DD-PBE0 on HSE06 geometries gives the (Ti(Si)–Mg(Si)) defect complex in 4H-silicon carbide (4H polytype, charge 0, spin 1, on the quasi-cubic site of Si and the quasi-cubic site of Si, about C1 symmetry, nucleus: C with 3 Si at 1.85 to 1.87 Å and 1 Mg at 2.14 Å, with the most spin) (remark: the ground state is unsure) an isotropic ¹³C hyperfine coupling a of 16.9 MHz, an axial ¹³C hyperfine coupling b (A∥ = a + 2b) of 21.8 MHz and a net spin on the atom (in its Voronoi cell) of 0.463 electrons.
HSE06 hybrid DFT predicts that an Ag(C) center in diamond (carbon) (charge +1, spin 1, about C3v symmetry, nucleus: C with 4 C at 1.48 to 1.56 Å, 1.48 Å from the atom with the most spin, mean of 6 alike) has an isotropic ¹³C hyperfine coupling a of -7.74 MHz, an axial ¹³C hyperfine coupling b (A∥ = a + 2b) of 0.84 MHz, a net spin on the atom (in its Voronoi cell) of 0.007 electrons, a net s spin on the atom (in its PAW sphere) of -0.002 electrons and a net p spin on the atom (in its PAW sphere) of -0.006 electrons.
r2SCAN on HSE06 geometries predicts that the (C(O)–C(O)) defect complex in β-gallium oxide (charge +1, spin 1/2, on the O site with 3 Ga at a mean 1.91 Å and the O site with 3 Ga at a mean 1.91 Å, about Ci symmetry, nucleus: C with 1 C at 1.30 Å and 2 Ga at 1.97 to 2.13 Å, part of the defect and with the most spin, mean of 2 alike) (remark: in a test radical the isotropic part was over 25% off the all-electron value) has an isotropic ¹³C hyperfine coupling a of 11.0 MHz and an axial ¹³C hyperfine coupling b (A∥ = a + 2b) of 23.8 MHz.